| compound | symmetry | system | functional | remark | result |
|---|---|---|---|---|---|
| Zn3MgSe4 | P-43m, cubic | As_{i} defect, ordered alloy | HSE06 | a lower state may be missing; a further charge may be stable; this method missed its lab check | lowest stable charge -1 e |
| R3m γ-InSe with 3.12% Br_Se (Br concentration 5.3×10²⁰ cm⁻³) | - | layered bulk, ordered neutral dopant array, 3m site with 3 nearest In in its layer's upper half along z, undoped-host r2SCAN+rVV10 cell, no SOC | r2SCAN on r2SCAN+rVV10 geometries | not checked against measurements; another form is close in energy, and other methods may prefer it; the sampled k-points may miss some valleys | Fermi level above the conduction band edge (undoped host with as many electrons in jellium) 0.770 eV |
| SiHCl3 on Si-terminated tetragonal WSi2(112) with 6.4 preadsorbed Br atoms per nm² | - | surface cell area 1.24 nm² | RPBE//rev-vdW-DF2 | the same calculation in rev-vdW-DF2 missed its lab check on clean surfaces; the surface itself rearranges; the layer has a lower arrangement that the search missed | adsorption energy (negative if bound) 0.22 eV; change in adsorption energy from the clean surface (positive if weaker) -0.01 eV |
| CH3CH(CH3)NCHCHNC(CH2)CH3 surface species on NiSi(010) with Ni and Si in the outermost layer (axis lengths b < a < c) | - | - | rev-vdW-DF2 | - | zero-point energy change on adsorption 0.08 eV; net Bader charge on the adsorbate -1.40 e; work function change on adsorption (one adsorbate per 1.73 nm²) -1.10 eV; highest harmonic wavenumber of the adsorbate 3051 cm-1 |
| Si3N4 (amorphous, surface NH2: 4.3 nm⁻², surface NH: 4.3 nm⁻²) | - | band of the rock of NH2 bonded to Si (the higher in wavenumber of 2 such; one mode per cell) at the reacting site after the step N-H* + Hf(NMe2)4 → N-Hf(NMe2)3* + HNMe2, cell area 1.2 nm² | PBEsol | such values missed their lab check in r2SCAN+rVV10; one small patch, and a learned potential made the glass; the product may have lower forms | harmonic wavenumber 896 cm-1 |
| second intermediate in the aqueous cleavage of the Si-C bond of SiF3-CH2CH2SiH3 (a cluster model of SiC or SiCO) by HF2⁻ | - | 3 further explicit waters, etchant at 1 mol/L, associative path; at this point: adduct | ωB97M-V/SMD//B3LYP-D4 | - | Si-C Wiberg bond order (bond to the leaving group) 0.68; intrinsic atomic orbital charge on the central Si 1.90 e; intrinsic atomic orbital charge on the leaving C -0.71 e |
| chlorinated α-Al2O3(0001), with 5.1 terminal Cl and 5.1 bridging OH per nm² | - | band of the antisymmetric Al-O stretch of OH bonded to three Al (7 modes per cell), cell area 1.4 nm² | r2SCAN+rVV10 | not checked against measurements | infrared intensity (per cell, field normal to the surface) 96 km/mol |
| a-InGaZnO (In:Ga:Zn = 1:2:1) | - | Zn atom (bonded to 4 O; 2.60 Å from the defect) at interstitial H (charge -1; as H on metal; nearest metals Ga at 1.6 Å, Zn at 2.6 Å, Ga at 2.8 Å, Zn at 2.9 Å and In at 3.0 Å) | HSE06 on r2SCAN geometries | such values missed their lab check; a learned potential made the glass; usually not the lowest form at this charge; includes a lasting rearrangement of the glass | quadrupole coupling C_Q of ⁶⁷Zn -14.3 MHz |
| bixbyite yttrium(III) oxide | - | vanadium replacing yttrium, 6-fold O-coordinated Y site, mean distance 2.28 Å, total magnetic moment 0 μB for q = +2 and 1 μB for q = +1 | HISS | this method missed its lab check | transition level above valence band (+2/+1) 2.00 eV; transition level below conduction band (+2/+1) 4.42 eV |
| trimolybdenum silicide (Mo3Si) | Pm-3n, cubic | vacancy-assisted potassium migration, occupying the Mo lattice site, associated with a missing Mo atom | PBEsol on r2SCAN geometries | the same calculation in r2SCAN missed its lab check | activation energy of diffusion at a fixed vacancy concentration 2.10 eV |
| zincblende cadmium telluride | - | Ti_{Cd} defect, optimal growth conditions for doping, Ti at -0.69 eV and Cd at 0 eV on a chemical-potential scale where the pure elements are 0 | r2SCAN+rVV10 with HSE06 band edges | the defect may not keep this charge in a larger cell; not checked against measurements | formation energy with Fermi level at valence band top (charge -1) 3.44 eV |
| periodic bulk crystal of La2O3 | P-3m1 | etch reaction 1/2 La2O3(s) + 3 HCl(g) + pyridine(g) → LaCl3(py)(g) + 1.5 H2O(g) (py = pyridine) | RPBE//r2SCAN+rVV10 | only r2SCAN+rVV10 has a lab check's verdict | overall reaction energy per atom removed -1.62 eV |
| inward migration of fluorine at the Al/Co-terminated (110) surface of CoAl | - | weakest-bound F_ads of 3 per cell (4.4 atoms nm⁻²), starting in the first 2.15 Å below the surface and ending 2.15–4.3 Å below it, both at minimum-energy sites, coadsorbates staying on the surface | rev-vdW-DF2 | not checked against measurements; a lower route may have been missed; the saddle leads to a state with a displaced host atom; not the effective barrier, as the route passes a lower minimum that would trap the atom | energy of the saddle point relative to the starting site (without zero-point energy) 0.11 eV |
| HZO (HfZrO4) | Pc, monoclinic | V_{O}-Sr_{Hf} associate, polar orthorhombic phase, Hf and Zr in alternate (001) planes, charge +1, spin 1/2, on the O site with 2 Hf and 1 Zr at a mean 2.11 Å, about C1 symmetry, nucleus: Hf with 7 O at 2.09 to 2.23 Å, 3.81 Å from the atom with the most spin | PBEsol on HSE06 geometries | this charge is never the stable one | net spin on the atom (in its Voronoi cell) 0.000 electrons |
| GaN(0001) with 75% of the surface Ga atoms terminated by NH2 and 25% by NH3, after adsorption of 5.7 HCl/nm² | - | 1.05 nm² surface cell | RPBE//r2SCAN+rVV10 | a rebuilt layer, which a real surface needn't reach; the polar slab has an unscreened field | shift of the vacuum level from the unmodified surface (against the potential deep in the slab) 1.28 eV |
| amorphous indium-gallium oxide (1:5 In:Ga) | - | In atom (bonded to 6 O; 3.43 Å from the defect) at an O vacancy (charge +2; the missing O was bonded to 1 In and 2 Ga; nearest metals Ga at 2.5 Å, In at 2.7 Å, In at 3.4 Å, Ga at 3.6 Å and Ga at 3.7 Å) | LAK on r2SCAN geometries | such values missed their lab check, which had only other elements; a learned potential made the glass; includes a lasting rearrangement of the glass | quadrupole coupling C_Q of ¹¹⁵In -149 MHz |
| a-InGaZnO (In:Ga:Zn = 1:3:6) | - | O atom (bonded to 4 Zn; 3.44 Å from the defect) at an O vacancy (charge 0; the missing O was bonded to 1 Ga and 3 Zn; nearest metals Zn at 1.4 Å, Ga at 1.6 Å, Zn at 2.4 Å, Zn at 2.6 Å and Zn at 3.3 Å) | r2SCAN | such values missed their lab check; a learned potential made the glass; includes a lasting rearrangement of the glass | quadrupole coupling C_Q of ¹⁷O -1.80 MHz; field-gradient asymmetry η 0.87 |
| GaAs(100)-(2×2), ending in As dimers with one H each | - | Si atom (in C5H16NSi, which has no bond to the surface; bonded to 3 C and N) of reacted SiMe3(NMe2) (turned into C5H16NSi (with H from the slab, with no bond to the surface)), areal coverage of 0.78 per square nanometer | PBEsol ΔSCF on r2SCAN+rVV10 geometries | its lab check passed, but had no case like this; other products may be lower | core-level Si 2p3/2 binding energy (from the vacuum level of the adsorbate-free surface, calibrated to one measured line) 106.97 eV |
| zirconium mononitride (ZrN) | Fm-3m, cubic | He_{i} defect, preferred site, He with 4 N and 4 Zr as neighbors, referenced to gas-phase He | PBEsol on rescaled r2SCAN geometries | not checked against measurements | solution energy (without zero-point energy) 3.96 eV; solution energy (with zero-point energy from r2SCAN) 4.10 eV |
| anatase (titania) | - | Co_{Ti} defect, M_tot = 1 μ_B at q = 0, M_tot = 2 μ_B at q = -1, metastable state at q = -1 | HSE06 + one-dimensional multiphonon theory | the same atoms are lower as another defect; a lower electronic state was found; the host also self-traps holes; other routes probably dominate; such values missed their lab check badly, and real capture can be far faster | direct multiphonon capture cross-section at 300 K (hole capture at charge -1) 1.1e-16 cm²; direct multiphonon capture cross-section at 150 K (hole capture at charge -1) 1.9e-16 cm²; direct multiphonon capture cross-section at 450 K (hole capture at charge -1) 9.2e-17 cm²; direct multiphonon capture coefficient at 300 K (hole capture at charge -1) 1.1e-09 cm³/s; activation energy of the capture cross-section near 300 K (hole capture at charge -1) -0.02 eV |
| a-InGaZnO (In:Ga:Zn = 3:2:1) | - | O atom (bonded to 4 In at 2.13 to 2.28 Å), non-defective cell, melt-quench realization 3 | LAK on r2SCAN geometries | such values missed their lab check; a learned potential made the glass | quadrupole coupling C_Q of ¹⁷O 1.61 MHz |
| Al(CH3)2* + ZrF4* → Al(CH3)2F* + ZrF3* over Al-terminated ZrAl3(110) in the D0_23 structure | - | - | RPBE//rev-vdW-DF2 | this method puts whole depositions too far uphill | reaction energy (each species adsorbed separately) 0.29 eV |
| solid Al(C5H15N2Si)3 (C5H15N2Si has SMILES CN(C)[N-][Si](C)(C)C) | - | molecular solid, P-1, 4 f.u. per primitive cell, assumed isostructural with the indium analogue | rev-vdW-DF2 | - | mean Al-N bond length 1.830 Å; shortest intermolecular H-H contact 2.08 Å; shortest intermolecular N-H contact 2.69 Å; shortest intermolecular C-H contact 2.85 Å |
| RhCl(CO)2* → RhCl(CO)* + CO* on Rh(211) precovered with 3.7 Si atoms/nm² | - | surface cell area 1.07 nm² | RPBE//rev-vdW-DF2 | the clean surface's value is doubtful; the top lies below the separated reactants or products | energy of the transition state less that on the clean surface, both relative to the gas -0.23 eV |
| substitutional F on the O site in amorphous Ga-Zn-O (Ga:Zn = 5:1) | - | - | DD-PBE0 | a learned potential made the glass; not checked against measurements | standard deviation over sites of the transition level (+1/-1) 0.25 eV |
| BP (F-43m) with Si on 3.12% of the B sites (1.3×10²¹ cm⁻³) | - | periodic array of neutral dopants, at the undoped r2SCAN lattice, no spin-orbit coupling | HSE06 on r2SCAN geometries | not checked against measurements | dopant scattering potential for electrons (rms matrix element times cell volume, between states 0.69 Å⁻¹ apart and 0.04 eV from the band edge) 9 eV Å³ |
| polar orthorhombic (Pca21) Hf0.5Zr0.5O2 with Tm on 12.5% of the cation sites and compensating vacancies on 3.12% of the O sites | - | stress-free, one quasi-random Hf14Zr14Tm4O62 cell | PBEsol | not checked against measurements | Hill bulk modulus 204 GPa; Hill shear modulus 86 GPa |
| C2H5 on N(CH3)2/Mo(110) at a precoverage of 4.5 N(CH3)2/nm² | - | surface cell area 1.12 nm² | rev-vdW-DF2 | this method missed its lab check on clean surfaces; the layer rearranges into a higher form than its reference, and a lower one may exist | formation energy (against CH4(g) and H2(g)) 1.11 eV; change in adsorption energy from the clean surface (positive if weaker) 0.70 eV |
| platinum dialuminide (PtAl2) | Fm-3m, cubic | vacancy-assisted magnesium migration, substitutional on the Al site, paired with an Al vacancy, chemical potentials limited by the elemental phases or spontaneous vacancy formation, competing compounds neglected | PBEsol on r2SCAN geometries | the same calculation in r2SCAN missed its lab check; diffusion in real samples may be far faster | activation energy of diffusion with equilibrium vacancies (Pt-rich) 2.05 eV; activation energy of diffusion with equilibrium vacancies (Al-rich) 3.35 eV |
| amorphous Na2Si2O5 | - | one N2 molecule, at one cell's bottleneck, in a ring of 2 Na, 3 Si and 5 O atoms, centred 1.27 Å from the nearest atom of the undisturbed glass, closest contact N to Na 2.46 Å, at the transition state | r2SCAN+rVV10 | a learned potential made the glass; bonds of the glass change; a lower path may be missing | Bader charge of the molecule -0.05 e; bond length in the molecule 1.112 Å; largest displacement of an atom of the glass 1.86 Å; strain energy of the glass 0.89 eV; strain energy that stays once the gas is removed 0.25 eV |
| monoclinic HfO2 | P21/c | Se on O's site, threefold O site, neutral, Se relaxed off the site, 1e20 defects/cm³, 300 K, relaxation-time approximation | HSE06 (partly with r2SCAN force constants) + T-matrix and Boltzmann transport | the same calculation in r2SCAN missed its lab check; the host's anharmonic force constants fit less well than usual | phonon frequency (below which 50% of the heat is carried) 2.1 THz; phonon mean free path (below which 50% of the heat is carried) 38 nm |
| H3PO4-induced splitting of SiF3-OSi(OH)3 (SiO2 model cluster) at its Si–O bond under aqueous conditions | - | 1 extra explicit H2O, 1 M etchant, associative mechanism | LC-ωPBE-D3(BJ)/SMD//B3LYP-D4 | this method missed its lab check; no saddle was found, so a constrained structure stands in for it | Gibbs energy of the first transition state relative to the separated reactants (Si-O forms, 25 °C) 18.0 kJ/mol |